When a defect pair of a substitutional Se dopant and a substitutional Sb dopant in Si-I (charge 0, spin 1/2, about C3v symmetry, nucleus: Si with 4 Si at 2.36 Å, 3.67 Å from the atom with the most spin, mean of 6 alike) is calculated with PBEsol on HSE06 geometries (remark: probably depends on the cell's size; the isotropic part lacks core polarization), the A$_{iso}$(²⁹Si) is -11.1 MHz and the anisotropic HF interaction constant b for ²⁹Si (defined by A∥ = a + 2b) is -0.52 MHz.